Compound & Symmetry & Case & Functional & Result \\
\hline
PdSO$_3$ & P2$_1$/m, no. 11 & free carriers (electrons) & HSE06 + spin-orbit coupling & Seebeck coefficient α for a doping density of 1e+18/cm³ at 900 K -650 μV K⁻¹; Seebeck coefficient α for a doping density of 1e+19/cm³ at 900 K -452 μV K⁻¹; Seebeck coefficient α for a doping density of 1e+20/cm³ at 900 K -256 μV K⁻¹; Seebeck coefficient α for a doping density of 1e+21/cm³ at 900 K -95 μV K⁻¹ \\
Mo$_2$Se$_3$S & P$\bar{6}$m2, no. 187 & - & r2SCAN and r2SCAN+rVV10 & highest longitudinal-optic (LO) polar mode frequency 455 cm^-1 \\
Na$_2$Se$_2$O$_7$ & P$\bar{1}$, no. 2 & - & r2SCAN meta-GGA & one-dimensional rms displacement of Na atoms at 0 K 0.071 Å; one-dimensional rms displacement of Se atoms at 0 K 0.042 Å; one-dimensional rms displacement of O atoms at 0 K 0.068 Å \\
V5Se4 & C2/m & - & r2SCAN meta-GGA & F$_{vib}$ including zero-point energy at 50 K 35 meV atom⁻¹; F$_{vib}$ including zero-point energy at 100 K 32 meV atom⁻¹; F$_{vib}$ including zero-point energy at 200 K 17 meV atom⁻¹; F$_{vib}$ including zero-point energy at 298 K -10 meV atom⁻¹; F$_{vib}$ including zero-point energy at 600 K -132 meV atom⁻¹; F$_{vib}$ including zero-point energy at 1000 K -354 meV atom⁻¹ \\
AlBiS$_3$ & P2$_1$/c, no. 14 & calculated at 300 K & r2SCAN+rVV10 & median mean free path of heat-carrying phonons 37 nm; thermal-conductivity-weighted median phonon group velocity 1.9 km/s; median heat-carrier lifetime 20 ps \\
Na2GeS3 & P21/c & - & r2SCAN meta-GGA & highest phonon frequency ω$_{max}$ 453 cm^-1; highest long-wavelength LO phonon frequency ω$_{LO}$ 453 cm^-1; centroid of the phonon DOS 193 cm^-1; Θ$_D$ from the first moment of the phonon DOS 371 K; largest gap in the phonon spectrum 72 cm^-1; zero-point energy (ZPE) 35.9 meV atom⁻¹ \\
Cd3SiO5 & P4/nmm & - & r2SCAN meta-GGA & Cd-projected mean phonon frequency 122 cm^-1; Si-projected mean phonon frequency 581 cm^-1; O-projected mean phonon frequency 440 cm^-1 \\
Ru$_2$Ba$_6$ON$_6$ & R$\bar{3}$, no. 148 & - & r2SCAN meta-GGA & F$_{vib}$ including zero-point energy at 50 K 39 meV atom⁻¹; F$_{vib}$ including zero-point energy at 100 K 34 meV atom⁻¹; F$_{vib}$ including zero-point energy at 200 K 14 meV atom⁻¹; F$_{vib}$ including zero-point energy at 298 K -16 meV atom⁻¹; F$_{vib}$ including zero-point energy at 600 K -149 meV atom⁻¹; F$_{vib}$ including zero-point energy at 1000 K -384 meV atom⁻¹ \\
MgInGaS4 & I-4 & at 600 K & r2SCAN meta-GGA & median mean free path of heat-carrying phonons 43 nm; thermal-conductivity-weighted median phonon group velocity 2.3 km/s; median heat-carrier lifetime 15 ps \\
CoAs$_2$O$_4$ & P4$_2$/m, no. 84 & calculated at 600 K & r2SCAN+U & intragrain lattice thermal conductivity along a for a grain size of 100 nm 1.8 W/(m K); κ$_L$ along b in a single 100 nm grain 1.8 W/(m K); grain-interior phonon thermal conductivity parallel to c at 100 nm grain size 3.0 W/(m K) \\
Al$_2$Ge$_2$O$_7$ & C2/c, no. 15 & calculated at 600 K & r2SCAN meta-GGA & phononic part of the thermal conductivity 5.7 W/(m K); lattice thermal conductivity κ$_l$ in the absence of isotopic disorder 5.7 W/(m K); lattice thermal conductivity including grain-boundary scattering (100 nm grains) 4.1 W/(m K); phonon thermal diffusivity D$_{ph}$ 1.8 mm²/s; isochoric heat capacity per unit volume 3.19 MJ/(m³ K); anharmonic phonon linewidth as a percentage of phonon frequency (weighted by heat capacity) 2.9 \\
Pd$_5$B$_2$ & C2/c, no. 15 & calculated at 300 K & r2SCAN meta-GGA & 50% thermal conductivity accumulation frequency at 100 nm grain size 70 cm^-1; 90% thermal conductivity accumulation frequency at 100 nm grain size 163 cm^-1 \\